crystal, symmetry, system, theory, remark, result
AlB2-type BaGa₂, -, structure optimized with r2SCAN, HSE06 + Boltzmann transport with a constant mean free path, the same calculation in r2SCAN missed its lab check; the mean Hall coefficient's sign depends on the scattering that is assumed; so anisotropic that a polycrystal's value can lie far from the mean, ordinary weak-field Hall coefficient at 295 K (negative if electron-like) (field along a) -17.5 ×10⁻¹⁰ m³/C; ordinary weak-field Hall coefficient at 295 K (negative if electron-like) (field along c) 10.4 ×10⁻¹⁰ m³/C; ordinary weak-field Hall coefficient at 295 K (negative if electron-like) (averaged over directions) -8.24 ×10⁻¹⁰ m³/C
Zr3AlN, Cmcm, "r2SCAN structure, axes a < c < b", HSE06 + Boltzmann transport with a constant relaxation time, the same calculation in r2SCAN missed its lab check on Hall coefficients for a constant mean free path; so anisotropic that a polycrystal's value can lie far from the mean, ordinary weak-field Hall coefficient at 295 K (negative if electron-like) (field along a) 14.8 ×10⁻¹⁰ m³/C; ordinary weak-field Hall coefficient at 295 K (negative if electron-like) (field along b) 0.810 ×10⁻¹⁰ m³/C; ordinary weak-field Hall coefficient at 295 K (negative if electron-like) (field along c) -3.35 ×10⁻¹⁰ m³/C; ordinary weak-field Hall coefficient at 295 K (negative if electron-like) (averaged over directions) 4.09 ×10⁻¹⁰ m³/C
B2 RuSc, -, structure optimized with r2SCAN, r2SCAN + Boltzmann transport with a constant relaxation time, this method missed its lab check on Hall coefficients for a constant mean free path, ordinary weak-field Hall coefficient at 295 K (negative if electron-like) 0.452 ×10⁻¹⁰ m³/C
Ru₂Si, "Pnma, orthorhombic", "r²SCAN geometry, b < a < c setting", HSE06 + Boltzmann transport with a constant mean free path, the same calculation in r2SCAN missed its lab check; a component's sign depends on the scattering that is assumed, ordinary weak-field Hall coefficient at 295 K (negative if electron-like) (field along a) 0.845 ×10⁻¹⁰ m³/C; ordinary weak-field Hall coefficient at 295 K (negative if electron-like) (field along b) 1.17 ×10⁻¹⁰ m³/C; ordinary weak-field Hall coefficient at 295 K (negative if electron-like) (field along c) 0.070 ×10⁻¹⁰ m³/C; ordinary weak-field Hall coefficient at 295 K (negative if electron-like) (averaged over directions) 0.694 ×10⁻¹⁰ m³/C
ZrAl3-type InPd₃, "I4/mmm, tetragonal", structure optimized with r2SCAN, LAK + Boltzmann transport with a constant mean free path, the same calculation in r2SCAN missed its lab check, ordinary weak-field Hall coefficient at 295 K (negative if electron-like) (field along a) 11.5 ×10⁻¹⁰ m³/C; ordinary weak-field Hall coefficient at 295 K (negative if electron-like) (field along c) 2.10 ×10⁻¹⁰ m³/C; ordinary weak-field Hall coefficient at 295 K (negative if electron-like) (averaged over directions) 8.37 ×10⁻¹⁰ m³/C
InNiY, "P6̄2m, hexagonal", structure optimized with r2SCAN, LAK + Boltzmann transport with a constant relaxation time, the same calculation in r2SCAN missed its lab check on Hall coefficients for a constant mean free path; so anisotropic that a polycrystal's value can lie far from the mean, ordinary weak-field Hall coefficient at 295 K (negative if electron-like) (field along a) 1.69 ×10⁻¹⁰ m³/C; ordinary weak-field Hall coefficient at 295 K (negative if electron-like) (field along c) 9.65 ×10⁻¹⁰ m³/C; ordinary weak-field Hall coefficient at 295 K (negative if electron-like) (averaged over directions) 4.34 ×10⁻¹⁰ m³/C
CaGe₂Pt₂, "P4/nmm, tetragonal", structure optimized with r2SCAN, r2SCAN with spin–orbit coupling + Boltzmann transport with a constant mean free path, the same calculation in r2SCAN missed its lab check; the mean Hall coefficient's sign depends on the scattering that is assumed; so anisotropic that a polycrystal's value can lie far from the mean, ordinary weak-field Hall coefficient at 295 K (negative if electron-like) (field along a) 1.23 ×10⁻¹⁰ m³/C; ordinary weak-field Hall coefficient at 295 K (negative if electron-like) (field along c) 0.057 ×10⁻¹⁰ m³/C; ordinary weak-field Hall coefficient at 295 K (negative if electron-like) (averaged over directions) 0.835 ×10⁻¹⁰ m³/C
Ga₉Ni₁₃, "C2/m, monoclinic", "crystal structure from r²SCAN, cell edges b, c, a in order of increasing length", HSE06 + Boltzmann transport with a constant relaxation time, the same calculation in r2SCAN missed its lab check on Hall coefficients for a constant mean free path, ordinary weak-field Hall coefficient at 295 K (negative if electron-like) (averaged over directions) -0.032 ×10⁻¹⁰ m³/C
C₂Lu₂Re, "Pnma, orthorhombic", "r²SCAN geometry, b < a < c setting", PBEsol + Boltzmann transport with a constant relaxation time, the same calculation in r2SCAN missed its lab check on Hall coefficients for a constant mean free path, ordinary weak-field Hall coefficient at 295 K (negative if electron-like) (field along a) -6.66 ×10⁻¹⁰ m³/C; ordinary weak-field Hall coefficient at 295 K (negative if electron-like) (field along b) 12.3 ×10⁻¹⁰ m³/C; ordinary weak-field Hall coefficient at 295 K (negative if electron-like) (field along c) -6.30 ×10⁻¹⁰ m³/C; ordinary weak-field Hall coefficient at 295 K (negative if electron-like) (averaged over directions) -0.221 ×10⁻¹⁰ m³/C
CoIn₅Y, "P4/mmm, tetragonal", structure optimized with r2SCAN, r2SCAN with spin–orbit coupling + Boltzmann transport with a constant mean free path, the same calculation in r2SCAN missed its lab check, ordinary weak-field Hall coefficient at 295 K (negative if electron-like) (field along a) 3.44 ×10⁻¹⁰ m³/C; ordinary weak-field Hall coefficient at 295 K (negative if electron-like) (field along c) -3.34 ×10⁻¹⁰ m³/C; ordinary weak-field Hall coefficient at 295 K (negative if electron-like) (averaged over directions) 1.18 ×10⁻¹⁰ m³/C
BaPdSi, "P2₁3, cubic", structure optimized with r2SCAN, HSE06 + Boltzmann transport with a constant mean free path, the same calculation in r2SCAN missed its lab check, ordinary weak-field Hall coefficient at 295 K (negative if electron-like) 15.5 ×10⁻¹⁰ m³/C
211 MAX phase AlCTi₂, -, structure optimized with r2SCAN, r2SCAN + Boltzmann transport with a constant mean free path, "this method missed its lab check; the bands' parts of the mean Hall coefficient nearly cancel, so unequal scattering could change even its sign; so anisotropic that a polycrystal's value can lie far from the mean", ordinary weak-field Hall coefficient at 295 K (negative if electron-like) (field along a) -2.77 ×10⁻¹⁰ m³/C; ordinary weak-field Hall coefficient at 295 K (negative if electron-like) (field along c) 2.15 ×10⁻¹⁰ m³/C; ordinary weak-field Hall coefficient at 295 K (negative if electron-like) (averaged over directions) -1.13 ×10⁻¹⁰ m³/C
Heusler Ag₂InSc, -, -, r2SCAN + Boltzmann transport with electron-phonon scattering, this method missed its lab check on Hall coefficients for a constant mean free path, ordinary weak-field Hall coefficient at 295 K (negative if electron-like) 0.648 ×10⁻¹⁰ m³/C; phonon-limited Hall mobility at 295 K 3.3 cm²/(V s)
B1 LuS, -, structure optimized with r2SCAN, r2SCAN + Boltzmann transport with a constant relaxation time, this method missed its lab check on Hall coefficients for a constant mean free path, ordinary weak-field Hall coefficient at 295 K (negative if electron-like) -1.96 ×10⁻¹⁰ m³/C
hcp Ca, "P6₃/mmc, hexagonal", structure optimized with r2SCAN, PBEsol + Boltzmann transport with a constant relaxation time, the same calculation in r2SCAN missed its lab check on Hall coefficients for a constant mean free path; the mean Hall coefficient's sign depends on the scattering that is assumed, ordinary weak-field Hall coefficient at 295 K (negative if electron-like) (field along a) 0.541 ×10⁻¹⁰ m³/C; ordinary weak-field Hall coefficient at 295 K (negative if electron-like) (field along c) 6.83 ×10⁻¹⁰ m³/C; ordinary weak-field Hall coefficient at 295 K (negative if electron-like) (averaged over directions) 2.64 ×10⁻¹⁰ m³/C
PdTlY, "P6̄2m, hexagonal", structure optimized with r2SCAN, r2SCAN with spin–orbit coupling + Boltzmann transport with a constant relaxation time, the same calculation in r2SCAN missed its lab check on Hall coefficients for a constant mean free path; a component's sign depends on the scattering that is assumed; so anisotropic that a polycrystal's value can lie far from the mean, ordinary weak-field Hall coefficient at 295 K (negative if electron-like) (field along a) 1.43 ×10⁻¹⁰ m³/C; ordinary weak-field Hall coefficient at 295 K (negative if electron-like) (field along c) 12.7 ×10⁻¹⁰ m³/C; ordinary weak-field Hall coefficient at 295 K (negative if electron-like) (averaged over directions) 5.19 ×10⁻¹⁰ m³/C
mitrofanovite Pt₃Te₄, -, structure optimized with r2SCAN, LAK + Boltzmann transport with a constant relaxation time, "the same calculation in r2SCAN missed its lab check on Hall coefficients for a constant mean free path; without dispersion, so weakly bound layers or chains may lie too far apart; so anisotropic that a polycrystal's value can lie far from the mean", ordinary weak-field Hall coefficient at 295 K (negative if electron-like) (field along a) 4.45 ×10⁻¹⁰ m³/C; ordinary weak-field Hall coefficient at 295 K (negative if electron-like) (field along c) 5.24 ×10⁻¹⁰ m³/C; ordinary weak-field Hall coefficient at 295 K (negative if electron-like) (averaged over directions) 4.71 ×10⁻¹⁰ m³/C
B₂Mo₃, "P4/mbm, tetragonal", structure optimized with r2SCAN, r2SCAN with spin–orbit coupling + Boltzmann transport with a constant mean free path, the same calculation in r2SCAN missed its lab check, ordinary weak-field Hall coefficient at 295 K (negative if electron-like) (field along a) -1.15 ×10⁻¹⁰ m³/C; ordinary weak-field Hall coefficient at 295 K (negative if electron-like) (field along c) -1.05 ×10⁻¹⁰ m³/C; ordinary weak-field Hall coefficient at 295 K (negative if electron-like) (averaged over directions) -1.11 ×10⁻¹⁰ m³/C
MgNi₂Sn, "Fm3̄m, cubic", structure optimized with r2SCAN, r2SCAN + Boltzmann transport with a constant mean free path, this method missed its lab check, ordinary weak-field Hall coefficient at 295 K (negative if electron-like) 0.631 ×10⁻¹⁰ m³/C
D019 Mg₃Sn, -, structure optimized with r2SCAN, PBEsol + Boltzmann transport with a constant relaxation time, the same calculation in r2SCAN missed its lab check on Hall coefficients for a constant mean free path; a component's sign depends on the scattering that is assumed, ordinary weak-field Hall coefficient at 295 K (negative if electron-like) (field along a) -1.50 ×10⁻¹⁰ m³/C; ordinary weak-field Hall coefficient at 295 K (negative if electron-like) (field along c) 0.174 ×10⁻¹⁰ m³/C; ordinary weak-field Hall coefficient at 295 K (negative if electron-like) (averaged over directions) -0.939 ×10⁻¹⁰ m³/C
Pt3Ga, P4/mbm, r2SCAN structure, LAK + Boltzmann transport with a constant relaxation time, the same calculation in r2SCAN missed its lab check on Hall coefficients for a constant mean free path; the mean Hall coefficient's sign depends on the scattering that is assumed, ordinary weak-field Hall coefficient at 295 K (negative if electron-like) (field along a) 1.18 ×10⁻¹⁰ m³/C; ordinary weak-field Hall coefficient at 295 K (negative if electron-like) (field along c) 2.92 ×10⁻¹⁰ m³/C; ordinary weak-field Hall coefficient at 295 K (negative if electron-like) (averaged over directions) 1.76 ×10⁻¹⁰ m³/C
Pt3Al, I4/mcm, r2SCAN structure, r2SCAN + Boltzmann transport with a constant relaxation time, this method missed its lab check on Hall coefficients for a constant mean free path; the lattice has imaginary phonons at 295 K in one or more functionals; the mean Hall coefficient's sign depends on the scattering that is assumed, ordinary weak-field Hall coefficient at 295 K (negative if electron-like) (field along a) 0.643 ×10⁻¹⁰ m³/C; ordinary weak-field Hall coefficient at 295 K (negative if electron-like) (field along c) 2.46 ×10⁻¹⁰ m³/C; ordinary weak-field Hall coefficient at 295 K (negative if electron-like) (averaged over directions) 1.25 ×10⁻¹⁰ m³/C
N₆Nb₅, "P6₃/mcm, hexagonal", structure optimized with r2SCAN, r2SCAN with spin–orbit coupling + Boltzmann transport with a constant mean free path, the same calculation in r2SCAN missed its lab check; a component's sign depends on the scattering that is assumed, ordinary weak-field Hall coefficient at 295 K (negative if electron-like) (field along a) -6.69 ×10⁻¹⁰ m³/C; ordinary weak-field Hall coefficient at 295 K (negative if electron-like) (field along c) 1.66 ×10⁻¹⁰ m³/C; ordinary weak-field Hall coefficient at 295 K (negative if electron-like) (averaged over directions) -3.90 ×10⁻¹⁰ m³/C
Be₂Ta, "Fd3̄m, cubic", structure optimized with r2SCAN, r2SCAN + Boltzmann transport with a constant mean free path, "this method missed its lab check; the mean Hall coefficient's sign depends on the scattering that is assumed; the bands' parts of the mean Hall coefficient nearly cancel, so unequal scattering could change even its sign", ordinary weak-field Hall coefficient at 295 K (negative if electron-like) -0.386 ×10⁻¹⁰ m³/C